Simulation summary

At the WC level, Pd2CuAgSn8 intermetallic (space group I4/mmm) (remark: doubtful: it includes the strain energy of another functional's geometry) shows a ΔEf of -0.21 eV atom⁻¹.